[HSE06] ordered In0.5Ga0.5As (space group #29): calculated Eg^dir = 0.86 eV, calculated band-gap energy (incl. SOC) = 0.75 eV [experimental value: In0.5Ga0.5As (alloy): band gap 0.8 eV (polycrystal, 100 K, direct, n = 5e16 to 2.5e18 cm-3, photoconductivity); In0.5Ga0.5As (alloy, F-43m): band gap 0.75 eV]
[G₀W₀@r²SCAN] Mo2GaB2 (space group #59), start: r²SCAN: Fermi-level renormalisation factor Z from single-shot GW on r²SCAN = 0.72, quasiparticle band narrowing at the Fermi energy (G₀W₀ on top of r²SCAN) = 1 %, r2SCAN+G0W0 occupied QP bandwidth = 13.69 eV
[r²SCAN] Zr5Ta4C5N4 (space group #139): G = 179 GPa, Young's modulus E = 440 GPa
[r²SCAN] FeNi2Rh (space group #123), hydrogen interstitial (H_i): H–host binding energy for a single guest atom = 0.06 eV, partial atomic volume of a single added H atom = 2.4 Å^3, M_tot(host cell + one H atom) − M_tot(host cell) = 0.29 μ_B, net moment loss −ΔM on addition of one H atom = -0.29 μ_B
[r²SCAN] K2Ba3Mg2H12 (space group #166): mass density = 2.96 g/cm^3, signed distance to the hull of all other phases (positive above) = 75 meV/atom, E_coh = 2.49 eV atom⁻¹
[r²SCAN] Sc4Nb4F27 (space group #2): volume per atom = 14.2 Å³ per atom
[r²SCAN] BaSrAlNbO6 (space group #216), (110) slab (remark: may be polar): E_surf = 3.48 J/m2
[r²SCAN] Hf2TaC3 (space group #139), (001) slab: E_surf = 1.81 J/m2
[r²SCAN] Al3VO6 (space group #33): volume per atom = 9.5 Å³ per atom
[r²SCAN] Ta17C9N10 (space group #12): mass density = 13.70 g/cm^3, signed distance to the hull of all other phases (positive above) = 68 meV/atom, E_coh = 7.94 eV atom⁻¹, N(EF) = 0.28 per eV per atom
[r²SCAN+rVV10] ordered Rb0.5K0.5LiO (space group #12): volume per atom = 15.2 Å³ per atom
[r²SCAN] K3Ba70(BO3)24P23 (space group #164), nonmagnetic calculation: mass density = 4.53 g/cm^3, E_coh = 5.46 eV atom⁻¹
[HSE06] DyAuS2 (space group #166) (remark: with spin-orbit coupling): signed distance to the hull of all other phases (positive above) = 31 meV/atom
[HSE06] B2Te3O12 (space group #166): calculated E_gap = 3.01 eV
[r²SCAN] Ni16Ge14BAs (space group #6), (021) slab, slab: large: ΔE_H2O* (r2SCAN) = -0.51 eV, ΔE_NH3* (r2SCAN) = -0.95 eV, ΔEad(H2O) − ΔEad(NH3) from DFT with r²SCAN = 0.44 eV
[r²SCANh] Na3Bi2O6 (space group #13): calculated E_gap = 1.13 eV